1. Th2S3-type titanium(III) oxide (Pnma): r2SCAN+rVV10//rev-vdW-DF2 (remark: not checked against measurements) harmonic free energy of formation at 200 °C (from solid Ti and O2 gas at 1 bar) -2.945 eV/atom, harmonic free energy of formation at 300 °C (from solid Ti and O2 gas at 1 bar) -2.884 eV/atom, harmonic free energy of formation at 400 °C (from solid Ti and O2 gas at 1 bar) -2.824 eV/atom
2. WSe2-on-WSe2-on-MoSe2 trilayer whose layers occupy AbA, BaB and AbA sites, sites lettered from the bottom, anions in capitals, strained to a common lattice: LDA (remark: not checked against measurements) lattice constant 3.250 Å, electrostatic potential step (vacuum above minus below) 45.0 mV, out-of-plane 2D polarization (positive upward) 0.398 pC/m
3. Si–N bond cleavage by HF together with H3O⁺ in the silicon nitride cluster model Si(NHSiH3)2(NH2)-NH2 in aqueous solution, 3 further explicit waters, etchant at 1 mol/L, its parts already together, an alternative to the lowest path found, associative path: LC-ωPBE-D3(BJ)/SMD//B3LYP-D4 (remark: this method missed its lab check; ωB97M-V's Si-N barriers are far below those from measured etch rates) Gibbs energy barrier at 25 °C (largest rise from the reactants or any minimum reached first) 48.2 kJ/mol
4. otherwise H-covered Si(110), reaction GeH3C4H9(g) → GeH2C4H9* + H* (dissociative adsorption) at two bonded surface atoms (bare Si and bare Si), 1.25 nm² cell: r2SCAN+rVV10 (remark: this method missed its lab check on barriers) activation barrier (from the adsorbed state) 0.49 eV, transition-state energy (relative to the separated reactants) -0.20 eV, overall barrier (largest rise from any state to a later one) 0.49 eV
5. gas-phase reaction MgF2 + NH3 → MgF(NH2) + HF: r2SCAN-D4//PBE0-D3(BJ) (remark: not checked against measurements) reaction enthalpy at 298 K 118.1 kJ/mol
6. single N-for-O substitution in an amorphous oxide with cation composition In:Ga:Zn = 4:1:1, at an O site originally bonded to Ga at 1.82 Å, In at 2.11 Å, In at 2.17 Å: HSE06 (relaxed in HSE06) (remark: a learned potential made the glass; not checked against measurements, and a related check on crystals missed; one site in one model) transition level below conduction band (+1/0) 0.85 eV, transition level below conduction band (0/-1) 0.37 eV, transition level above valence band (+1/-1) 1.69 eV, transition level above valence band (+1/0) 1.45 eV, transition level above valence band (0/-1) 1.93 eV
7. α-cristobalite SiO2(101) surface with a single-silanol density of 4.9 nm⁻², reaction O-Si(SiCl3)Cl2* + H2O → O-Si(SiCl3)Cl(OH)* + HCl (co-reactant's ligand exchange; following O-H* + Si2Cl6 → O-Si(SiCl3)Cl2* + HCl; the grafted Si is bonded to one O of the surface; SiCl3 = trichlorosilyl), 1.63 nm² cell: r2SCAN+rVV10 (remark: not checked against measurements) adsorption energy before reaction (negative if bound) -0.66 eV, reaction energy (from the separated reactants to the separated products) -0.29 eV, reaction energy (from the separated reactants to the adsorbed products, before desorption) -0.74 eV, desorption energy of the gaseous product 0.44 eV
8. cobalt monosilicide (P2_13), antisite mixing between the sublattices, long-range order parameter 0.50, where 1 is ordered and 0 random, begun with parallel moments: LDA on PBEsol geometries (remark: the lattice partly rebuilt itself on relaxing; a cell changed shape, which a film might not allow; not fully relaxed) mean size of an atom's magnetic moment 0.01 μB, largest size of an atom's magnetic moment 0.93 μB
9. clean (001)-oriented C54 TiSi2 surface, Sn atom (in C2H6NSn; bonded to N, and to Si of the surface) of reacted Sn(NMe2)4 (split into C2H6NSn (on Si and Ti), 2 × C2H6N (on Ti) and C2H6N (on Si)), coverage 0.64 per nm²: r2SCAN+rVV10 (remark: the thin slab distorts; the surface is metastable, as it has a lower form; other products may be lower) bond length Sn-N 2.14 Å, bond length Sn-Si (to the surface) 2.74 Å, height above the adsorbate-free surface's top heavy atom 2.4 Å
10. an O vacancy near the interface of amorphous ZrO2 on amorphous Al2O3, 3.1 Å into the amorphous ZrO2 from interface 2, at a site bonded to 2 Zr: HISS (remark: one site in one model; not converged with the cell's size; a lower structure may be missing; the same calculation in HSE06 missed its lab check) effective correlation energy U (charge +1) 0.58 eV
11. aqueous [RuO2F(OH)(H2O)], trigonal bipyramidal, triplet: ωB97M-V/SMD//B3LYP-D4 with 12 explicit outer waters total intrinsic atomic orbital charge on the outer waters 0.23 e
12. a-GaZnO (Ga:Zn = 2:1), Ga atom (bonded to 4 O; to 5 O without the defect; 2.31 Å from the defect) at an O vacancy (charge 0; the missing O was bonded to 3 Ga; nearest metals Ga at 1.4 Å, Ga at 1.6 Å, Ga at 2.3 Å, Zn at 3.2 Å and Ga at 3.3 Å): LAK on r2SCAN geometries (remark: such values missed their lab check; a learned potential made the glass; the sign means little, as η is near 1) quadrupole coupling C_Q of ⁷¹Ga 14.3 MHz
13. regular Si-Si bond with added 2 F near the interface of SiO2 on Si(001), 0.2 Å into the amorphous SiO2 from interface 2: HSE06 (remark: one site in one model; shallow levels aren't counted) stable charge across the gap of Si 0.00 e
14. CHC(O)CHCO* + O* → CC(O)CHCO* + OH* on Ru(10-11): harmonic transition-state theory on RPBE//rev-vdW-DF2 log10 of the forward rate constant in s⁻¹ (200 °C, per site at unit coverages) -2.9, log10 of the forward rate constant in s⁻¹ (300 °C, per site at unit coverages) -0.1, log10 of the forward rate constant in s⁻¹ (400 °C, per site at unit coverages) 1.8, log10 of the backward rate constant in s⁻¹ (300 °C, per site at unit coverages) 2.2
15. amorphous InGaZnO4 quenched at 3 K/ps, O atom (bonded to 1 In and 3 Zn; 3.86 Å from the defect) at interstitial H (charge -1; as H on metal; nearest metals In at 1.9 Å, Zn at 1.9 Å, Zn at 2.5 Å, In at 3.2 Å and In at 3.3 Å): HSE06 on r2SCAN geometries (remark: such values missed their lab check; a learned potential made the glass; usually not the lowest form at this charge; includes a lasting rearrangement of the glass) quadrupole coupling C_Q of ¹⁷O -2.47 MHz
16. hydroxylated m-HfO2(-111) with terminal and bridging OH coverages of 2.3 and 2.3 nm⁻², C atom (in C5H5Ru; bonded to H, 2 C and Ru; one of 5 alike) of the adsorbed product of the step O-H* + RuCp2 → O-Ru(C5H5)* + CpH, coverage 0.76 per nm²: PBEsol ΔSCF on r2SCAN+rVV10 geometries (remark: not checked against measurements; the product may have lower forms) core-level C 1s binding-energy shift (relative to C bonded to H, 2 C and Ru in gaseous RuCp2) -0.16 eV
17. short-circuited Al(111)/wurtzite Al0.67Sc0.33N(0001)/Al(111) capacitor, 8 cation planes thick, ordered alloy with zigzag chains of the rarer cation, fcc Al strained to fit the film, abrupt single-domain model, with 1 N removed and 1 O added for each outermost cation at its top interface, polarized toward the top interface, planes counted from the interface that the polarization points away from: r2SCAN+rVV10 (remark: not checked against measurements; an electrode reconstructed) density of states at the Fermi level in cation plane 1 0.027 per eV per cation, density of states at the Fermi level in cation plane 2 0.0040 per eV per cation, density of states at the Fermi level in cation plane 3 0.0012 per eV per cation, density of states at the Fermi level in cation plane 4 0.0013 per eV per cation, density of states at the Fermi level in cation plane 5 0.0027 per eV per cation, density of states at the Fermi level in cation plane 6 0.0058 per eV per cation
18. dissociative ionization of gas-phase GeFBr2 by electron impact to give GeFBr⁺ + Br + 2e⁻: ωB97M-V//ωB97X-D3(BJ) (remark: not checked against measurements) thermochemical threshold energy at 0 K 11.55 eV
19. loss of one F atom from adsorbed SiF2I2 to the Ni/Si-terminated NiSi(111) surface, leaving SiFI2* and F*: harmonic transition-state theory on RPBE//rev-vdW-DF2 (remark: only an estimate, as no saddle converged; the reactant is unbound in this method, so this means little) log10 of the forward rate constant in s⁻¹ (200 °C) -0.1, log10 of the forward rate constant in s⁻¹ (300 °C) 2.2, log10 of the forward rate constant in s⁻¹ (400 °C) 3.7
20. reaction of [Hf(OH)4(H2O)2] with H⁺ and Br⁻ in water to give [HfBr(OH)3(H2O)2] and H2O: LC-ωPBE-D3(BJ)/SMD//B3LYP-D4 with no outer waters and a literature proton hydration energy (remark: not checked against measurements, and ωB97M-V/SMD's mean absolute error on binding constants is 8.1 log units) log10 of the equilibrium constant at 25 °C 9.1
21. hydroxylated (-111)-oriented monoclinic ZrO2 surface with 4.5 × 10¹⁴ bridging OH/cm², band of the bend of OH bonded to two Zr (the higher in wavenumber of 2 such; 5 modes per cell) at the reacting site before the step O-H* + HfCl4 → O-HfCl3* + HCl, 1.3 nm² cell: r2SCAN+rVV10 (remark: such values missed their lab check in r2SCAN+rVV10) harmonic wavenumber of the band's lowest mode 763 cm-1, harmonic wavenumber of the band's highest mode 784 cm-1
22. splitting of Al(CH3)2ClI* into Al(CH3)ClI* + CH3* on the mixed aluminum/scandium-terminated Al3Sc(111) surface: harmonic transition-state theory on optB88-vdW//rev-vdW-DF2 (remark: the same calculation in rev-vdW-DF2 missed its lab check on barriers; a lower path, on which other bonds change too, may exist; the saddle is mainly another motion than the bond's breaking) log10 of the forward rate constant in s⁻¹ (200 °C) 0.3, log10 of the forward rate constant in s⁻¹ (300 °C) 2.2, log10 of the forward rate constant in s⁻¹ (400 °C) 3.6, log10 of the backward rate constant in s⁻¹ (300 °C, per site at unit coverages) 0.3
23. β-Si3N4(0001) surface terminated with 6.0 NH2 and 6.0 NH per nm², band of the antisymmetric N-H stretch of weakly hydrogen-bonded NH2 bonded to Si (one mode per cell) at the reacting site after the step N-MoCl4* + NH3 → N-MoCl3(NH2)* + HCl (earlier: MoCl5 binds at N-H and loses Cl as HCl; one surface proton had also moved), 1.5 nm² cell: rev-vdW-DF2 (remark: the product may have lower forms) mean length of the stretching bonds 1.022 Å
24. WOS⁻ formation by electron attachment to gas-phase WOS2 with loss of a neutral sulfur atom: CCSD(T)//ωB97X-D3(BJ) (remark: not checked against measurements; some of this molecule's thresholds have a large triples correction) thermochemical threshold energy at 0 K 2.43 eV